Computed values

1. CoReO₄ (Cmmm): r2SCAN+U bulk over shear modulus 2.12, longitudinal sound speed 6.09 km/s, transverse sound speed 3.28 km/s, mean sound speed 3.66 km/s, Debye temperature 493 K, minimum lattice thermal conductivity 1.4 W/(m K)
2. Bi₄Nb₂O₁₁ (P1̄): DFT-r2SCAN distance to the next valence band 0.01 eV